Calculated properties

Within LAK + Landauer transport, interstitial C impurity at the asymmetric Σ75 grain boundary (3 -4 0)/(2 -11 10) of bcc Mo, misorientation angle 52.2° (site ranked 11 of 140 from the most stable by a learned potential, 0.67 solute atoms per nm²) (remark: the same calculation in r2SCAN missed its lab check on pure metals' clean boundaries) is found to have a solute-induced increase in specific grain boundary resistance of 0.044 fΩ m², a RA product of 1.04 fΩ m², a ⟨R⟩ for electrons impinging from the (3 -4 0) grain of 54.6 %, a ⟨R⟩ for electrons impinging from the (2 -11 10) grain of 53.9 % and a specific Landauer conductance (per unit area) of 0.5201 ×10¹⁵ S/m².
Si at the Σ5 (210)[001] symmetric tilt grain boundary of Cu (fcc) (substituting for Cu, 7.0 solute atoms per nm²) was studied in r²SCAN + Landauer transport (remark: this method missed its lab check on pure metals' clean boundaries; the solute changed the boundary's structure; may not be converged), where its solute-induced increase in specific grain boundary resistance equals 0.248 fΩ m², its RA product equals 0.389 fΩ m², its mean electron reflection probability equals 31.0 % and its specific Landauer conductance (per unit area) equals 0.7976 ×10¹⁵ S/m².
Within LAK + Landauer transport, C at the symmetric (10-13)[1-210] tilt GB in Ru (hcp) (interstitial, 2.25 solute atoms per nm²) (remark: the same calculation in r2SCAN missed its lab check on pure metals' clean boundaries; may not be converged) is found to have a solute-induced increase in specific grain boundary resistance of 0.027 fΩ m², a RA product of 0.346 fΩ m², a mean electron reflection probability of 37.9 % and a specific Landauer conductance (per unit area) of 1.096 ×10¹⁵ S/m².